Calculated properties

Sn₂GeSiO₈ in P3m1, #156 by rigid-ion Morse (force field) -> softest optical mode frequency at q = 0 (negative if unstable) -186.3 cm-1
copper oxide (Cu₃O₄) in Fd3̄m, #227 by PBEsol -> average DOS within approximately ±0.4 eV of the Fermi level 0.850 states/eV per atom, spin polarisation of the electronic states near the Fermi level 19.67 %, largest local magnetic moment (spin contribution) 0.504 μ_B
CaTi2Mn2O9 in Pmmn by PBE+U -> heat of formation -2.74 eV/atom
Cu2GaInSe4 in I-4, -2.4% biaxial strain in the (001) plane by PET-OMat-S (machine-learned potential) -> atomic volume 23.5 Å³ per atom
indium gallium aluminum arsenide (InGa₂Al₂As₅) in Cm, #8 by r2SCAN -> electron effective mass m* 0.08 m_0
wurtzite InBi by PBE -> mass per unit volume 6.712 g cm⁻³, mean distance to the closest neighbouring atom 2.960 angstrom, unit cell dimension a 4.831 angstrom, cell parameter along the c axis 7.926 angstrom, average distance from the Bi site to its 4 nearest neighbors 2.963 angstrom
Sb₂Se₂Te in R3m, #160, -1% biaxial strain in the (0001) plane by PBE+D3 -> E(ε) − E(0) 1.539 meV atom⁻¹, mean biaxial stress (tension positive) -0.853 GPa
Al2PSb in P3m1, -0.5% uniaxial strain along [11-20] by PBEsol (remark: doubtful: the gap is so narrow that the bands may be inverted) -> orientationally averaged effective hole mass (harmonic average) 0.272 m_0
2H-WTe₂ by GW (G0W0@PBEsol) -> calculated smallest valence-to-conduction band gap at the same k-point 1.298 eV
calcium manganese bismuth oxide (CaMn₄BiO₇) in C2, #5 by PBE+U -> atomic volume 14.4 Å³ per atom
BaMnPbSb in Imm2, on the lattice of BaMnPbBi by vdW-DF-cx -> magnetic moment 0.01 μB per atom
rubidium magnesium yttrium arsenide (RbMg₄YAs₄) in P2/m, #10 by PBEsol -> orientationally averaged effective hole mass (harmonic average) 0.220 m_0
CoPd₃Ge₂Si₂ in Pm, #6, at 3 GPa by r2SCAN -> atomic volume 14.3 Å³ per atom
hafnium titanium oxide (Hf₃TiO₈) in Pm3̄m, #221 by r2SCAN+rVV10 -> orientationally averaged effective hole mass (harmonic average) 0.668 m_0
Fe-Co-Pd-Ni compound Fe₇CoPdNi₅ in P4mm, #99, -0.5% biaxial strain in the (001) plane by PBEsol -> unit cell dimension a 2.502 angstrom, cell parameter along the c axis 24.80 angstrom, mass per unit volume 9.091 g cm⁻³, mean distance to the closest neighbouring atom 2.477 angstrom, minimum first-shell coordination distance d_min of Co 2.460 angstrom, longest center-to-vertex distance in the Co coordination polyhedron 2.502 angstrom
CdZnSeTe in P3m1, +1% biaxial strain in the (0001) plane, other dimensions held by PBE -> E(ε) − E(0) 1.665 meV atom⁻¹, mean biaxial stress (tension positive) 0.866 GPa